First-principles data

crystal, symmetry, case, method, remark, result
InGaPBi, P3m1, -, DFT-PBEsol, -, formation energy per atom 0.06 eV/atom
NiNbHf2Si4, Pm, -, DFT-PBE, -, cell length a 5.113 Å; lattice parameter b 3.754 Å; unit-cell parameter c 6.615 Å; density 8.231 g/cm3; ⟨d_NN⟩ 2.473 Å; cell angle beta (conventional cell) 99.38 deg
SnTiZrHfO8, C222, periodic 2/2 multilayer, DFT-PBEsol, -, average nearest-neighbor distance around Sn (CN = 6) 2.066 Å
Ni2YLaC4, Pmm2, periodic 1/1 multilayer, DFT-PBE, -, average nearest-neighbor distance around Y (CN = 14) 2.855 Å
HgCdSSe, P222, periodic 2/2 multilayer, DFT-PBE, -, formation energy per atom -0.39 eV/atom
PtAu, P-6m2, -, DFT (LDA), -, electronic DOS in a window of about ±0.4 eV centered on the Fermi energy 0.614 states/eV per atom
Sn2SiGeC4, P3m1, periodic 1/1 multilayer, GLLB-SC, -, conduction-band effective mass 0.33 m_e
B1 SrSe, -, -, DFT-PBE, -, hole effective mass (harmonic mean over directions) 0.431 m_e
AgPt, P4/mmm, 1 + 1 superlattice, DFT-PBEsol, -, density 16.00 g/cm3; ⟨d_NN⟩ 2.748 Å; cell length a 2.748 Å; unit-cell parameter c 4.161 Å; average nearest-neighbor distance around Pt (CN = 12) 2.814 Å; average nearest-neighbor distance around Ag (CN = 12) 2.814 Å
GaTe, -, "atomically thin sheet, two monolayers stacked with a 180° twist, tellurium above gallium", PBE+D3, -, electron affinity χ 4.05 eV
ordered PbS0.5Te0.5, Pm, -, DFT-PBEsol, doubtful: it includes the strain energy of another functional's geometry, formation energy per atom -0.38 eV/atom
Zr3Hf3C2N2, Pm, periodic 2/2 multilayer, DFT (LDA), -, formation energy per atom -1.28 eV/atom
NbTaV2O8, P-4m2, periodic 1/1 multilayer, DFT-r2SCAN, -, net magnetic moment μ 0.33 μB/atom
AgLaO2, R-3m, -, B3LYP, -, computed energy gap 4.71 eV
Al10WNb, P312, periodic 1/1 multilayer, LAK, -, formation energy per atom -0.22 eV/atom
AlGaSiO, P3m1, -, DFT-PBE, -, formation energy per atom -0.51 eV/atom